DD-RSH-CAM predicts that cadmium on the germanium site in cristobalite-like GeSe2 (No. 122) (remark: a further charge may be stable) has a most positive thermodynamically stable charge state of 0.00 e and a lower limit of the stable charge states of -2 e.
harmonic transition-state theory on optB88-vdW//rev-vdW-DF2 predicts that the reaction Mo(CH2CHCH2)Cp(CO)2* → Mo(CH2CHCH2)(CO)2* + (Cp)* on Mo(321) precovered with 10.8 NH per nm² (slab area 1.67 × 10⁻¹⁴ cm² per cell) (remark: the same calculation in rev-vdW-DF2 missed its lab check on clean surfaces' barriers; the path may rise further; only an estimate, as no saddle converged; may be too fast, as any rise to the separated fragments isn't counted) has a log10 of the unblocked reaction probability per gas-surface encounter at 300 °C (no blocking by the layer) of -14.3.
LAK on r2SCAN geometries gives an O atom (bonded to 4 Zn; 3.84 Å from the defect) at interstitial H (charge -1; as a hydroxyl; nearest metals Ga at 2.4 Å, Zn at 2.4 Å, Zn at 2.8 Å, Zn at 3.0 Å and Zn at 3.1 Å) in amorphous Ga-Zn oxide (Ga:Zn = 1:5) (remark: such values missed their lab check; a learned potential made the glass; metals trap two of the electrons, and in HSE06 such forms are almost never as stable as charge +1; includes a lasting rearrangement of the glass) a ¹⁷O QCC (C_Q) of -1.82 MHz.
PBEsol on rescaled r2SCAN geometries gives hydrogen at an interstitial site in HfB2 (hafnium boride) (No. 191) (H2 partial pressure of 1 bar, provided no compound precipitates) (remark: not checked against measurements) a log10 of the equilibrium concentration of dissolved H in atoms per host atom at 100 °C of -24.5, a log10 of the equilibrium concentration of dissolved H in atoms per host atom at 400 °C of -15.2 and a log10 of the equilibrium concentration of dissolved H in atoms per host atom at 800 °C of -10.9.
HSE06 on r2SCAN geometries predicts that a Ga atom (bonded to 4 O; 3.80 Å from the defect) at an O vacancy (charge +2; the missing O was bonded to 4 In; nearest metals In at 2.0 Å, In at 2.3 Å, In at 2.3 Å, In at 2.4 Å and Ga at 3.8 Å) in amorphous In-Ga-Zn oxide (In:Ga:Zn = 2:3:1) (remark: such values missed their lab check; a learned potential made the glass; includes a lasting rearrangement of the glass) has a ⁷¹Ga quadrupole coupling C_Q (eQV_zz/h) of -11.0 MHz.
ωB97M-V/C-PCM//B3LYP-D4 predicts that the aqueous cleavage of the In-O bond of InCl2(H2O)-OIn(OH)2(H2O) (a cluster model of In2O3) by H2O2 (keeping its O-O bond) (3 further explicit waters, etchant at 1 mol/L, a path on which the metal first binds the new group) (remark: this method missed its lab check; in ωB97M-V/SMD it lies below a neighboring minimum, so is no barrier from that side; includes the metal's uptake of water; the metal may hold too few waters; forms with a further bridge, which can be much lower, were left out) has a G(TS2) − G(separated reactants) for H transfer at 25 °C of -86.5 kJ/mol.
DFT (r2SCAN) predicts that a Ga atom (bonded to 4 O at 1.82 to 1.86 Å) (the highest in coupling of 3 such) in amorphous phase of In-Ga-Zn-O with 1:1:2 cation stoichiometry (no defects, quench #7) (remark: such values missed their lab check; a learned potential made the glass) has a ⁷¹Ga quadrupole coupling C_Q (eQV_zz/h) of 20.7 MHz and a η_Q of 0.72.
PBEsol on HSE06 geometries predicts that Cd on In's site next to Cd on In's site in zinc-blende InP (F-43m) (charge -1, spin 1/2, about C2v symmetry, nucleus: In with 4 P at 2.55 to 2.57 Å, 6.4 Å from the atom with the most spin, mean of 2 alike) (remark: probably depends on the cell's size; rough, as it's sensitive to the k-mesh; the isotropic part lacks core polarization) has an indium-115 isotropic HFC constant of -12.3 MHz and an axial hyperfine parameter b for indium-115 (with A∥ = a + 2b) of 4.57 MHz.